formula; symmetry; case; method; remark; result
Pt₂AgGa₂; P4/mbm; neutral platinum vacancy, cell size N_atoms = 30; mBEEF; -; near-Fermi-level density of states (DOS, window half-width ≈ 0.4 eV) 0.247 states/eV per atom
Y₈C₄Bi; C2/m; neutral carbon vacancy (site 1 of 2), cell size N_atoms = 26; HSE06 hybrid DFT; -; near-Fermi-level density of states (DOS, window half-width ≈ 0.4 eV) 0.637 states/eV per atom
Ba₃TaSn₂O₉; P2/m; -; r2SCAN meta-GGA; doubtful: the average over energy may be far from the value at the Fermi level itself, and can even change the other way; near-Fermi-level density of states (DOS, window half-width ≈ 0.4 eV) 0.129 states/eV per atom
BaZnAl₃; I4mm; cadmium on the aluminum site (5-fold site), 1/15 substitution; r2SCAN+SOC; -; near-Fermi-level density of states (DOS, window half-width ≈ 0.4 eV) 0.360 states/eV per atom
Y2Au2Si3; P21/m; neutral Si vacancy (3-fold site), 28-atom cell; r2SCAN+SOC; -; near-Fermi-level density of states (DOS, window half-width ≈ 0.4 eV) 0.295 states/eV per atom
TaCo2; Fd-3m; Mo substituting for Ta, 1 in 8; HSE12; doubtful: the cells may be in different spin or electronic states, so their differences needn't come from the stated change; "near-Fermi-level density of states (DOS, window half-width ≈ 0.4 eV) 0.385 states/eV per atom; degree of spin polarisation around EF 31.15 %; net magnetic moment of the simulation cell (spin only) 34.81 μ_B; max. atomic spin moment ms 2.222 μ_B"
Hf6IrSb2; P31m; -; DFT-LDA; -; near-Fermi-level density of states (DOS, window half-width ≈ 0.4 eV) 0.665 states/eV per atom
Mg2TaPd9; P4/mmm; Zn substituting for Mg, 1 in 8; r2SCAN+SOC; -; near-Fermi-level density of states (DOS, window half-width ≈ 0.4 eV) 0.650 states/eV per atom
Mg6GaAl; P4/mmm; neutral Al vacancy, 64-atom cell; r2SCAN+D3(BJ); -; near-Fermi-level density of states (DOS, window half-width ≈ 0.4 eV) 0.355 states/eV per atom
La₃Rh₂C₂N₃; I4/mmm; oxygen on the carbon site, 1/10 substitution; r2SCAN+D3(BJ); -; near-Fermi-level density of states (DOS, window half-width ≈ 0.4 eV) 0.263 states/eV per atom
Zr₈Al₄CN₃; P3̄m1; fluorine on the nitrogen site (site 2 of 2), 1/9 substitution; HSEsol; -; near-Fermi-level density of states (DOS, window half-width ≈ 0.4 eV) 0.323 states/eV per atom
Hf₄N; Cmmm; -; r2SCAN-L; -; near-Fermi-level density of states (DOS, window half-width ≈ 0.4 eV) 0.563 states/eV per atom
NbW₃Si₈; P4/mmm; neutral silicon vacancy (site 2 of 4), cell size N_atoms = 48; HSE06 hybrid DFT; -; near-Fermi-level density of states (DOS, window half-width ≈ 0.4 eV) 0.221 states/eV per atom
K₄W₂OCl₁₀; I4/mmm; neutral potassium vacancy (10-fold site), cell size N_atoms = 34; HSE06 hybrid DFT; -; near-Fermi-level density of states (DOS, window half-width ≈ 0.4 eV) 0.346 states/eV per atom
TiCo₄Cu; F4̄3m; neutral cobalt-on-titanium antisite, cell size N_atoms = 24; r2SCAN meta-GGA; doubtful; "near-Fermi-level density of states (DOS, window half-width ≈ 0.4 eV) 0.896 states/eV per atom; degree of spin polarisation around EF -57.53 %; net magnetic moment of the simulation cell (spin only) 26.17 μ_B; max. atomic spin moment ms 2.071 μ_B"
Pd₂Au₅Ag; Pbam; copper on the gold site (site 1 of 3), 1/20 substitution; HSE06 hybrid DFT; -; near-Fermi-level density of states (DOS, window half-width ≈ 0.4 eV) 0.233 states/eV per atom
Ru₅Ni₃; P6̄m2; silver on the ruthenium site (site 2 of 3), Ag doping level: 20%; optB86b-vdW; -; near-Fermi-level density of states (DOS, window half-width ≈ 0.4 eV) 1.273 states/eV per atom
Mg₅GaSn; P4/mmm; silicon on the gallium site, 1/8 substitution; AM05; doubtful; near-Fermi-level density of states (DOS, window half-width ≈ 0.4 eV) 0.288 states/eV per atom
La9AlSn2; P4/mmm; neutral Al-on-La antisite (site 1 of 4), 24-atom cell; HSE12s; -; near-Fermi-level density of states (DOS, window half-width ≈ 0.4 eV) 0.940 states/eV per atom
Ba2MgPd4In3; P-4m2; neutral Mg-on-Pd antisite (site 1 of 3), 30-atom cell; DFT (PBEsol); -; near-Fermi-level density of states (DOS, window half-width ≈ 0.4 eV) 0.573 states/eV per atom
Ca₃Mg₂Ag; P4/mmm; neutral calcium vacancy (13-fold site), cell size N_atoms = 24; OFR2; -; near-Fermi-level density of states (DOS, window half-width ≈ 0.4 eV) 0.749 states/eV per atom
Co₃Ag₃Cu; R3m; gold on the silver site (site 2 of 3), Au doping level: 16.7%; r2SCAN meta-GGA; -; "near-Fermi-level density of states (DOS, window half-width ≈ 0.4 eV) 0.606 states/eV per atom; degree of spin polarisation around EF -57.90 %; net magnetic moment of the simulation cell (spin only) 11.07 μ_B; max. atomic spin moment ms 2.011 μ_B"
TaNi₇; P6̄m2; neutral interstitial nitrogen, cell size N_atoms = 24; HSEsol; -; near-Fermi-level density of states (DOS, window half-width ≈ 0.4 eV) 0.538 states/eV per atom
ZrPd₅As; P4/mmm; titanium on the zirconium site, 1/4 substitution; r2SCAN meta-GGA; -; near-Fermi-level density of states (DOS, window half-width ≈ 0.4 eV) 0.413 states/eV per atom
Nb₂Pd; P4/nmm; -; mBEEF; -; near-Fermi-level density of states (DOS, window half-width ≈ 0.4 eV) 0.803 states/eV per atom
Nb₃Ru₄Ga; R3̄m; palladium on the ruthenium site (next to 3 Ga, 5 Nb and 6 Ru), Pd doping level: 25%; M11-L; -; near-Fermi-level density of states (DOS, window half-width ≈ 0.4 eV) 0.637 states/eV per atom
AuSnSb; P3m1; neutral antimony vacancy, cell size N_atoms = 27; DFT (PBEsol); -; near-Fermi-level density of states (DOS, window half-width ≈ 0.4 eV) 0.485 states/eV per atom
ordered NbPd₂In₀.₅Ga₀.₅; Pmmm; -; HSE06 hybrid DFT; -; near-Fermi-level density of states (DOS, window half-width ≈ 0.4 eV) 0.518 states/eV per atom
Ca3Ir4Ge4; I-43m; neutral Ca vacancy, 33-atom cell; optB88-vdW; -; near-Fermi-level density of states (DOS, window half-width ≈ 0.4 eV) 0.444 states/eV per atom
Mn2Zn5Ga; Pbam; neutral Mn vacancy, 32-atom cell; DFT (PBEsol); -; "near-Fermi-level density of states (DOS, window half-width ≈ 0.4 eV) 0.481 states/eV per atom; degree of spin polarisation around EF -12.48 %; net magnetic moment of the simulation cell (spin only) 16.43 μ_B; max. atomic spin moment ms 2.835 μ_B"
Ge₃Sb₂Se₃Te₃; Cm; indium on the germanium site (site 2 of 3), 1/9 substitution; HSE06 hybrid DFT; -; near-Fermi-level density of states (DOS, window half-width ≈ 0.4 eV) 0.267 states/eV per atom
L12 Ni₃Fe; Pm3̄m; sodium on the nickel site, 1/24 substitution; DFT (PBEsol); -; "near-Fermi-level density of states (DOS, window half-width ≈ 0.4 eV) 0.855 states/eV per atom; degree of spin polarisation around EF -58.97 %; net magnetic moment of the simulation cell (spin only) 37.52 μ_B; max. atomic spin moment ms 2.907 μ_B"